Calculated properties

GaAs(110), with one OH on each top Ga and one H on each top As, Al atom (in C2H6Al; bonded to 2 C, and to 2 O of the surface) of the adsorbed product of the step O-H* + AlMe3 → O-AlMe2* + CH4, coverage 0.74 per nm² by HSE06 ΔSCF on r2SCAN+rVV10 geometries (remark: not checked against measurements; the surface is metastable, as it has a lower form; the product may have lower forms) -> binding-energy shift ΔEB of the Al 2p3/2 level relative to Al with 3 C neighbors in gaseous Me3Al -2.22 eV